## tetragonal intermetallic TiPtNiZn [I-4m2, #119], Nb(Ti) center, 1 of 8 replaced
GGA-PBEsol results
substitution energy: 1.14 eV

## MnOF2 [P21/c], (010) surface, 9.8 Å film
GGA-PBEsol results
surface energy: 0.20 J/m²

## tetragonal Ni7GeSb2P2 [I4/mmm, #139], In(Ge) center, 1 of 4 replaced
rev-vdW-DF2 results
density of states within about 0.4 eV of the Fermi level: 0.423 states/eV per atom

## monoclinic Cu2Ga2S3Te [C2, #5], P(S) center (site 1 of 2), 1 of 12 replaced
vdW-DF2 results
computed widest gap near the Fermi level: 0.732 eV
computed gap between filled and empty levels: 0.000 eV

## trigonal Ga4PAs3 [P3m1, #156], neutral P(Ga) center (site 7 of 8), 48-atom simulation cell, with respect to the elemental phases
r²SCAN results
formation energy: 2.81 eV

## tetragonal titanium orthosilicate (001) [P-42_1m, #113], thickness t = 11.4 Å
TASK results
ionization potential: 5.16 eV

## tetragonal magnesium mercury zinc sulfide Mg2HgZnS4 (100) [I-42m, #121], thickness t = 5.7 Å
GGA-PBEsol results
electron affinity: 3.89 eV

## tetragonal intermetallic PtNi8 (101) [I4/mmm, #139], thickness t = 12.8 Å
r²SCAN results
net magnetic moment: 0.72 μB per atom

## hexagonal intermetallic Nb2Mn3Rh [P6_3/mmc, #194]
r2SCAN+rVV10 results
density of states within about 0.4 eV of the Fermi level: 1.000 states/eV per atom

## Mg2Au9Zn [P4/mmm], neutral B interstitial, 24-atom cell
rev-vdW-DF2 results
density of states within about 0.4 eV of the Fermi level: 0.287 states/eV per atom

## rhombohedral barium molybdenum tungsten oxide Ba6MoW3O18 [R3, #146]
r²SCAN results
formation energy: -2.91 eV per atom

## Ca2MgAg3 [P-3m1], (10-10) surface, 8.7 Å film
HSEsol results
work function: 3.24 eV